DFT results

## Ag2CdSiS2Se2 (Fmm2), (110) surface, 11.3 Å film
HSE06 results
E$_{vac}$ − E$_{CBM}$: 4.7 eV

## BaCu2GeS4 (P3121), As substituting for S (site 1 of 2), 1 in 36
r²SCAN results
lattice constant a: 6.235 angstrom
c: 15.50 angstrom
⟨d$_{NN}$⟩ (dopant site, 3-fold coordination): 2.344 angstrom
change in average atomic volume: 0.469 %

## Y$_4$As$_3$Te (P6$_3$/mmc, #194), $\mathrm{I_{Te}}$ defect, 1 of 6 replaced
HISS results
average DOS within approximately ±0.4 eV of the Fermi level: 0.245 states/eV per atom

## Hf4GaAsN2 (P-6m2), neutral Hf interstitial, 32-atom cell, from the pure elements
PBEsol results
formation enthalpy: 1.9 eV

## Au$_3$Ag$_2$Zn$_2$ (C2/m, #12), (001)-oriented surface, film thickness 6.3 Å
r²SCAN+D3(BJ)-ATM+SOC results
WF: 4.8 eV

## orthorhombic perovskite BiInO$_3$ (Pna2$_1$, #33), (100)-oriented surface, film thickness 6.0 Å
PBEsol results
E$_{vac}$ − E$_{VBM}$: 6.0 eV

## MoAl (Fd$\bar{3}$m, #227), (110)-oriented surface, film thickness 8.7 Å
EAM (force field) results
surface energy γ: 1.4 J m-2

## Cu$_2$ZnSiSe$_2$Te$_2$ (C2, #5), $\mathrm{In_{Zn}}$ defect, dopant: In, 25%
TM results
remark: doubtful
total magnetic moment per cell: 0.337 Bohr magnetons
highest spin moment of any atom: 0.069 Bohr magnetons